| Compound | Symmetry | Method | Remark | Result |
|---|---|---|---|---|
| Zr2SiGeO8 | I-4m2 | SevenNet-0 (machine-learned potential) | - | formation energy -2.81 eV per atom |
| Ti5Mn4Cu | P4/mmm | PET-OMat-S (machine-learned potential) | without LO-TO splitting | highest zone-center phonon frequency 300 cm⁻¹ |